Calculated properties

Compound  Symmetry  Case  Theory  Remark  Result
TiCrC2  R-3m  neutral Ti antisite on the Cr site (Ti_Cr), calculated in a cell of 28 atoms  DFT-PBEsol  -  electronic density of states near the Fermi level (within about 0.4 eV) 0.506 states/eV per atom
Pd2TeSe  P-6m2  -  DFT-PBEsol  -  electronic density of states near the Fermi level (within about 0.4 eV) 0.529 states/eV per atom; PdSe–PdTe mixing energy (P63/mmc endmembers as reference) 11.27 meV per atom
MoNbS2Se2  P-6m2  substitutional Cl impurity at the Se site (Cl_Se), 1 out of 8  DFT-PBE  doubtful  electronic density of states near the Fermi level (within about 0.4 eV) 0.295 states/eV per atom
Ni2Zn2SbAs  P4mm  -  DFT (LDA)  -  electronic density of states near the Fermi level (within about 0.4 eV) 0.402 states/eV per atom